DFT results

Within HSE06 + spin-orbit coupling, negative charge carriers (e⁻) in CsCl-type strontium monosulfide is found to have a highest power factor over relaxation time (with a coefficient of at least 100 microvolt per K, 300 K) of 10 ×10¹⁰ W/(m K² s). Within r2SCAN + spin-orbit coupling, negative charge carriers (e⁻) in Mg2Al2S5 [P-3m1] is found to have a highest power factor over relaxation time (300 K) of 21 ×10¹⁰ W/(m K² s), a highest power factor over relaxation time (600 K) of 54 ×10¹⁰ W/(m K² s) and a highest power factor over relaxation time (900 K) of 86 ×10¹⁰ W/(m K² s).